DFT results

r2SCAN predicts that AgBa₂O₆Re in I4/m, tetragonal has a mass per unit volume of 7.36 g/cc, a ΔE vs. competing phases of -10 meV per atom and an atomisation energy per atom of 5.33 eV/atom.

r2SCAN predicts that Rb₂B₁₀O₁₄(OH)₄·H₂O in P1̄, triclinic has a mass per unit volume of 2.45 g/cc, a ΔE vs. competing phases of -2 meV per atom and an atomisation energy per atom of 5.78 eV/atom.

r2SCAN predicts that Hf₉In₄N₆ in P3̄m1, trigonal has a mass per unit volume of 12.09 g/cc, a ΔE vs. competing phases of 36 meV per atom, an atomisation energy per atom of 6.32 eV/atom and a Fermi-level density of states of 0.38 per eV per atom.

r2SCAN gives H₆Ni₂TiU in Amm2, orthorhombic a mass per unit volume of 8.41 g/cc, a ΔE vs. competing phases of 101 meV per atom, an atomisation energy per atom of 3.65 eV/atom and a Fermi-level density of states of 0.36 per eV per atom.

rev-vdW-DF2 predicts that Li2CuGe in P63/mmc has a mass per unit volume of 4.04 g/cc, a ΔE vs. competing phases of 67 meV per atom and a Fermi-level density of states of 0.52 per eV per atom.

r2SCAN gives CdO₆PbTe in P312, trigonal a mass per unit volume of 7.44 g/cc, a ΔE vs. competing phases of 29 meV per atom and an atomisation energy per atom of 3.68 eV/atom.

r2SCAN gives Ni₅Ta in F4̄3m, cubic a mass per unit volume of 11.37 g/cc, a ΔE vs. competing phases of 20 meV per atom, an atomisation energy per atom of 5.41 eV/atom and a Fermi-level density of states of 0.68 per eV per atom.

r2SCAN+rVV10 predicts that Sc₄Se₃Sn in I4/mmm, tetragonal has a mass per unit volume of 5.17 g/cc, a ΔE vs. competing phases of 50 meV per atom, an atomisation energy per atom of 5.11 eV/atom and a Fermi-level density of states of 0.43 per eV per atom.

r2SCAN predicts that Sr16Ca8Ti23TeO72 in P1 has a mass per unit volume of 4.80 g/cc, a ΔE vs. competing phases of 30 meV per atom and an atomisation energy per atom of 6.36 eV/atom.

r2SCAN gives C₅Ti₂V₄ in P3₁12, trigonal a mass per unit volume of 5.38 g/cc, a ΔE vs. competing phases of 7 meV per atom, an atomisation energy per atom of 6.78 eV/atom and a Fermi-level density of states of 0.28 per eV per atom.

r2SCAN+rVV10 predicts that C₉F₂KNb₂Sc₄Zr₄ in R3̄m, rhombohedral has a mass per unit volume of 5.37 g/cc, a ΔE vs. competing phases of 34 meV per atom, an atomisation energy per atom of 7.00 eV/atom and a Fermi-level density of states of 0.12 per eV per atom.

r2SCAN+U predicts that Cr₅Mg₆O₂₄V in P2₁/m, monoclinic has a mass per unit volume of 3.18 g/cc and a ΔE vs. competing phases of 43 meV per atom.

r2SCAN predicts that Ba₉F₅₃Nb₇ in P1, triclinic has a mass per unit volume of 4.88 g/cc, a ΔE vs. competing phases of 24 meV per atom and an atomisation energy per atom of 5.36 eV/atom.

r2SCAN predicts that CaPtGa4 in Cmcm has a mass per unit volume of 7.70 g/cc, a ΔE vs. competing phases of 34 meV per atom, an atomisation energy per atom of 3.80 eV/atom and a Fermi-level density of states of 0.28 per eV per atom.

r2SCAN predicts that BaCaHLuO₃ in Pnma, orthorhombic has a mass per unit volume of 6.27 g/cc and an atomisation energy per atom of 5.55 eV/atom.

r2SCAN+rVV10 gives La₆O₁₂W in R3̄, rhombohedral a mass per unit volume of 6.66 g/cc, a ΔE vs. competing phases of -9 meV per atom and an atomisation energy per atom of 7.11 eV/atom.

r2SCAN predicts that GdS₃Si in P2₁/c, monoclinic has a mass per unit volume of 4.31 g/cc, a ΔE vs. competing phases of 27 meV per atom and an atomisation energy per atom of 5.02 eV/atom.

LDA gives Cs6Sc8O15 in C2/m a mass per unit volume of 5.07 g/cc and a ΔE vs. competing phases of 35 meV per atom.

r2SCAN+U predicts that SrBi2O4 in C2/m has a mass per unit volume of 7.11 g/cc and a ΔE vs. competing phases of -27 meV per atom. Experimentally, it has a density of 7.392 g/cm³ (from XRD lattice parameters).

r2SCAN predicts that HfNi₃ in I4/mmm, tetragonal has a mass per unit volume of 11.67 g/cc, a ΔE vs. competing phases of 44 meV per atom, an atomisation energy per atom of 5.54 eV/atom and a Fermi-level density of states of 0.25 per eV per atom.

r2SCAN predicts that CsNb₃O₆ in P6₃/mcm, hexagonal has a mass per unit volume of 4.89 g/cc, a ΔE vs. competing phases of 59 meV per atom and an atomisation energy per atom of 6.30 eV/atom.

r2SCAN predicts that Na₂O₆SiU in P4₂/m, tetragonal has a mass per unit volume of 5.05 g/cc, a ΔE vs. competing phases of 0 meV per atom and an atomisation energy per atom of 5.82 eV/atom. Experiment gives Na2O6SiU (I41/acd) a density of 4.85 g/cm³ (single crystal).

r2SCAN gives Au₂Na₃RhSn₃ in P6̄2m, hexagonal a mass per unit volume of 8.00 g/cc, a ΔE vs. competing phases of 19 meV per atom, an atomisation energy per atom of 3.18 eV/atom and a Fermi-level density of states of 0.37 per eV per atom.

r2SCAN+rVV10 gives Ba₇Nb₆O₂₁ in R3̄m, rhombohedral a mass per unit volume of 6.45 g/cc, a ΔE vs. competing phases of -2 meV per atom, an atomisation energy per atom of 6.67 eV/atom and a Fermi-level density of states of 0.12 per eV per atom.

r2SCAN predicts that Pa2Sc6C7 in C2/m has a mass per unit volume of 5.96 g/cc, a ΔE vs. competing phases of 22 meV per atom, an atomisation energy per atom of 6.62 eV/atom and a Fermi-level density of states of 0.72 per eV per atom.

r2SCAN+U predicts that FeGeK₂O₉Si₂ in P1̄, triclinic has a mass per unit volume of 3.46 g/cc and a ΔE vs. competing phases of 54 meV per atom.

r2SCAN gives PdSnTe in Pbca, orthorhombic a mass per unit volume of 8.14 g/cc, a ΔE vs. competing phases of -55 meV per atom, an atomisation energy per atom of 3.66 eV/atom and a Fermi-level density of states of 0.16 per eV per atom.

r2SCAN+rVV10 predicts that As₄Ba₂MgZn₃ in P4₂/mcm, tetragonal has a mass per unit volume of 5.66 g/cc, a ΔE vs. competing phases of 25 meV per atom and an atomisation energy per atom of 3.25 eV/atom.

r2SCAN predicts that lanthanum ditelluride (LaTe₂) in C2/m, monoclinic has a mass per unit volume of 5.98 g/cc, a ΔE vs. competing phases of 54 meV per atom and an atomisation energy per atom of 4.39 eV/atom. Experiment gives LaTe2 (Fe2As structure, P4/nmm) a density of 6.82 g/cm³.

r2SCAN gives Co₅Fe₂Na₂Ni₃P₆ in P4̄m2, tetragonal a mass per unit volume of 5.84 g/cc, a ΔE vs. competing phases of 44 meV per atom, an atomisation energy per atom of 4.31 eV/atom and a Fermi-level density of states of 0.35 per eV per atom.

r2SCAN gives Ir₅Nb₃ in Amm2, orthorhombic a mass per unit volume of 16.75 g/cc, a ΔE vs. competing phases of 54 meV per atom, an atomisation energy per atom of 7.45 eV/atom and a Fermi-level density of states of 0.60 per eV per atom.

r2SCANh gives Mg46N31H3 in P1 a mass per unit volume of 2.64 g/cc and a ΔE vs. competing phases of 64 meV per atom.